In3GaTe4 (space group R-3m), (11-20) surface, 10.7 Å film
functional: HISS
work function: 4.53 eV

Hf3S4Se2 (space group P31m), sheet, 2 layers
functional: HSE06+D3
remark: doubtful
electron affinity: 4.85 eV

Ba2InPbP (space group P21/m), (010) surface, 9.5 Å film
functional: PBEsol
surface energy: 0.61 J/m2

Pb4S5Sn(1 1 0) (space group I4/m), 13.1 Å film
functional: HSE06
electron affinity: 3.00 eV